Compound & Symmetry & Case & Theory & Remark & Result \\
\hline
one K atom inserted into a silicon-rich a-SiN:H network containing 13% hydrogen & - & total charge +1, E$_{F}$ halfway between the band edges, sample mean over cells with the metal at each cell's lowest-energy site & HSE06 on r2SCAN geometries & not checked against measurements; the glass is a bond-switching model & E$_{sol}$ vs. isolated K atom -2.01 eV \\
Ru(0001) whose terrace holds 6.0 Cl atoms per nm² & - & etch step *RuOCl2 + *Cl → RuOCl3(g) (the Ru is an adatom, and takes Cl from the terrace), 1.01 nm² slab cell & RPBE//r2SCAN+rVV10 & not checked against measurements; the open-shell product is less sure & ΔE to the separated products 1.76 eV; E$_{des}$(product) 1.62 eV; E$_{des}$ (from the most stable adsorbed form found) 1.80 eV \\
C & Fd$\bar{3}$m, #227 & substitutional titanium impurity, neutral, defect concentration 1 × 10²⁰ cm⁻³ & r2SCAN + T-matrix and Boltzmann transport & this method missed its lab check & mean rate of pure mass-difference scattering of phonons by defects at 4 THz 0.46 ns⁻¹; mean rate of pure mass-difference scattering of phonons by defects at 6 THz 3.1 ns⁻¹; mean rate of pure mass-difference scattering of phonons by defects at 8 THz 17 ns⁻¹; mean rate of pure mass-difference scattering of phonons by defects at 12 THz 310 ns⁻¹; mean rate of pure mass-difference scattering of phonons by defects at 16 THz 100 ns⁻¹; mean rate of pure mass-difference scattering of phonons by defects at 24 THz 73 ns⁻¹ \\
4H-SiC(0001), with one OH on each top Si atom & - & C atom (bonded to 3 H and Al; one of 2 alike) of intact adsorbed AlMe2Cl, coverage 1.02 per nm² & HSE06 ΔSCF on r2SCAN+rVV10 geometries & not checked against measurements; an idealized termination & C 1s binding energy shift relative to C bonded to 3 H and Al in gas-phase AlMe2Cl -2.34 eV \\
rutile O$_{2}$Sn & - & molybdenum dopant on a tin site, net charge +2 per defect, number density 1 x 10^20/cm^3, scattering by free charge carriers excluded & HSE06 (partly with r2SCAN force constants) + T-matrix and Boltzmann transport & the same calculation in r2SCAN missed its lab check on dopants that give free carriers; the change in the bonds probably reaches beyond the atoms calculated & mean rate of pure mass-difference scattering of phonons by defects at 1.5 THz 0.030 ns⁻¹; mean rate of pure mass-difference scattering of phonons by defects at 2 THz 0.11 ns⁻¹; mean rate of pure mass-difference scattering of phonons by defects at 3 THz 0.86 ns⁻¹; mean rate of pure mass-difference scattering of phonons by defects at 4 THz 5.6 ns⁻¹; mean rate of pure mass-difference scattering of phonons by defects at 6 THz 7.5 ns⁻¹; mean rate of pure mass-difference scattering of phonons by defects at 8 THz 4.2 ns⁻¹ \\
the gas-phase dissociative ionization e⁻ + MoCl3(NEt2) → MoCl3 + NEt2⁺ (rearranged) + 2 e⁻ & - & - & ωB97M-V//ωB97X-D3(BJ) & not checked against measurements & E$_{th}$ (thermochemical, 0 K) 7.92 eV \\
gaseous TiI4 & - & name: titanium tetraiodide & CCSD(T)//ωB97X-D3(BJ) & not checked against measurements & adiabatic ionisation energy 9.17 eV \\
the gas-phase ion-pair formation e⁻ + Mo(NMe2)3 → Mo(NMe2)2⁺ + NMe2⁻ + e⁻ & - & - & r2SCAN-D4//ωB97X-D3(BJ) & not checked against measurements & E$_{th}$ (thermochemical, 0 K) 8.25 eV \\
CuGaHf & P6$_{3}$/mmc, #194 & after r2SCAN structural relaxation & PBEsol + Boltzmann transport with a constant mean free path & the same calculation in r2SCAN missed its lab check; the lattice has imaginary phonons at 295 K in one or more functionals & normal Hall coefficient at 295 K (low field along a, negative for n-type conduction) 0.915 ×10⁻¹⁰ m³/C; 295 K low-field ordinary Hall coefficient (B along c, electrons negative, holes positive) 4.36 ×10⁻¹⁰ m³/C; ordinary R$_{H}$ at 295 K (low-field limit, directional average, negative if electron-like) 2.06 ×10⁻¹⁰ m³/C \\
solid C2H4Cl6Ge2 (SMILES [Cl][Ge]([Cl])([Cl])[CH2][CH2][Ge]([Cl])([Cl])[Cl]) & - & molecular crystal, space group P21/c, Z = 2 in the primitive cell, hypothetical structure based on the Si analogue & rev-vdW-DF2 & this method missed its lab check on differences between like compounds; melting and decomposition are ignored; this functional's sublimation energies depend on the pseudopotentials & decimal logarithm of the saturated vapour pressure in Pa at 0 °C -0.8; decimal logarithm of the saturated vapour pressure in Pa at 25 °C 0.6; decimal logarithm of the saturated vapour pressure in Pa at 50 °C 1.8; decimal logarithm of the saturated vapour pressure in Pa at 100 °C 3.6; T$_{sub}$ at a vapor pressure of 1 Torr 332 K \\
Au & Fm$\bar{3}$m, #225 & Os on Au's site at the intrinsic stacking fault on (111) & DFT (r2SCAN) & - & Bader charge on Os at the site closest to the fault plane 0.31 e; d$_{NN}$(Os), site closest to fault plane 2.87 Å; Bader charge of Os far from the fault 0.31 e; d$_{NN}$(Os) far from the fault 2.866 Å; relaxation volume far from the fault -3.5 Å³ \\
Cl-for-O substitution in a monoclinic ZrO$_{2}$(010) stack with TiN(001) electrodes on both sides & - & distance to the outermost electrode plane 2.3 Å, interface 1, neighbours: 1 Ti, 2 Zr, sheet density 9.2×10¹³ cm⁻² & DFT (r2SCAN) & one site in one model; includes another atom's leaving its site; only its sign was checked against measurements & change in the barrier to electrons at the gate electrode (positive when the effective work function goes up) 0.01 eV \\
clean (111) surface of copper & - & one impact of a neutral 15 eV Ar atom, normally incident on a substrate at 0 K, aimed 0.1 Å off the center of the widest hollow among the outermost atoms, along a line 1.36 and 1.47 Å from two top-layer copper atoms, depths from the outermost substrate atom, negative on the vacuum side & r2SCAN molecular dynamics & one trajectory, not a mean & projectile kinetic energy at 65.5 fs 0.78 eV; projectile kinetic energy at 88.9 fs 1.72 eV; projectile kinetic energy at 110.4 fs 2.10 eV; projectile kinetic energy at 130.5 fs 2.20 eV; projectile kinetic energy at 150.5 fs 2.20 eV \\
an isolated pair of neutral Au and Tl atoms & - & lowest electronic state found & scalar-relativistic r2SCAN & - & energy of the highest occupied orbital at an internuclear distance of 1.6 Å -4.06 eV; energy of the highest occupied orbital at an internuclear distance of 1.8 Å -4.64 eV; energy of the highest occupied orbital at an internuclear distance of 2 Å -5.01 eV; energy of the highest occupied orbital at an internuclear distance of 2.2 Å -5.23 eV; energy of the highest occupied orbital at an internuclear distance of 2.4 Å -5.31 eV \\
the Al adatom on Al-terminated D022 Al3Ta(101) & - & ideal cut, lowest-energy termination & DFT (r2SCAN) & this method missed its lab check on pure metals' adatoms; this ideal face wouldn't be stable in equilibrium & activation energy for migration along [010] 0.84 eV; migration barrier perpendicular to [010] 1.34 eV \\
Rh & Fm$\bar{3}$m, #225 & vacancy & RPBE + dilute-defect thermodynamics with r2SCAN vibrations & the same calculation in r2SCAN missed its lab check on diffusion in compounds, but not in pure metals & log10 of the equilibrium defect concentration per lattice site at 400 °C -11.6 \\
gas-phase dissociative electron attachment e⁻ + LaMe3 → LaMe2⁻ + CH3 & - & - & r2SCAN-D4//ωB97X-D3(BJ) & not checked against measurements & E$_{th}$ (thermochemical, 0 K) 1.91 eV \\
transition structure for formation of SiHBr$_{3}$ and SiH$_{3}$SiH$_{2}$Br via gas-phase ligand exchange of SiBr$_{4}$ with Si$_{2}$H$_{6}$ & - & on the S = 0 spin surface & ωB97X-D3(BJ) & - & abs(ν$_{imag}$) 240 cm-1; Si–Si distance (additional bond between the reactants) 3.03 Å; bond order from Mayer analysis of the extra Si···Si contact between the two reacting species 0.13; Hirshfeld group charge Q of the atoms originating from the first reactant -0.01 e \\
amorphous Si$_{3}$N$_{4}$, surface groups: 4.3 NH$_{2}$/nm² + 4.3 NH/nm² & - & reaction [C2H3O2]* + Hf(OiPr)4 → OiPr* + [C2H3O2]Hf(OiPr)3 (Hf(OiPr)4 = tetraisopropoxohafnium) at a full inhibitor layer of acetic acid (bound by AcOH + NH2* → C2H3O2* + NH3; 4.3 per nm²), in-plane cell area 1.16 nm², pressure of the gas 10 Pa & transition-state theory on rev-vdW-DF2//r2SCAN+rVV10 & not checked against measurements; crowded by its periodic images; its edge-sharing tetrahedra may be unusually reactive; one patch of a glass that a learned potential made; the slab has a lower form; with estimated vibrations & log10 of the rate constant from the adsorbed state in s⁻¹ at 250 °C -12.2 \\
HF-assisted hydrolysis of the Si-F bond of SiH(SiH$_{3}$)$_{2}$-F (cluster model of halogen-etched Si) in water & - & with 3 extra water molecules treated explicitly, 1 mol L⁻¹ etchant, direct pathway involving no adduct & ωB97M-V/SMD//B3LYP-D4 & this method missed its lab check & reactant-complex free energy at 25 °C, referenced to the free reactants 26.7 kJ/mol; free energy of activation for Si–O bond formation with Si–F bond cleavage and 5 hydrogen transfers at 25 °C, measured from the isolated reactants 67.2 kJ/mol; Gibbs energy ΔG of the post-reactive complex relative to the reactants at infinite separation (25 °C) 49.7 kJ/mol \\
gas-phase dissociative electron attachment e⁻ + MeCH=NH → CH3CHN⁻ + H & - & parent molecule: ethanimine & r2SCAN-D4//ωB97X-D3(BJ) & not checked against measurements & E$_{th}$ (thermochemical, 0 K) 3.09 eV \\
gaseous Mn(EtCp) & - & name: (ethylcyclopentadienyl)manganese & ωB97M-V//ωB97X-D3(BJ) & - & weight of Mn-centered 4s orbitals in the vertical-ionization hole orbital 87 %; fraction of the orbital vacated by vertical ionization not spanned by the occupied free-atom shells 8 %; root-mean-square (RMS) radius of the orbital from which the electron is removed in vertical ionization 1.8 Å \\
(2×1) reconstruction of clean Si(001) & - & band of the antisymmetric Si-H stretch of SiH2 bonded to two Ge (one mode per cell) at the reacting site after the step SiH2(g) → SiH2* (at neighbouring atoms of two dimers in one row (bare Ge and bare Ge)), 2.4 nm² per periodic cell & rev-vdW-DF2 & the product may have lower forms & harmonic wavenumber 2104 cm-1 \\
Si dangling bond back-bonded to three N atoms near the interface of Si$_{3}$N$_{4}$ on the polar faces of GaN & - & 5.1 Å into the amorphous Si3N4 from interface 2, the N face, (000-1), of GaN against Si3N4, total charge 0, reaction: Si-H → bare Si + H on a nearby anion & HISS + transition-state theory with a kT/h prefactor & one path at one site in one model; more than one step, with one saddle converged; not checked against measurements & log10(k$_{f}$/s⁻¹) with zero-point energy correction at 125 °C -15.6; log10(k$_{f}$/s⁻¹) with zero-point energy correction at 400 °C -3.7; log10(k$_{rev}$/s⁻¹) with zero-point energy correction at 125 °C 5.6; log10(k$_{rev}$/s⁻¹) with zero-point energy correction at 400 °C 8.8 \\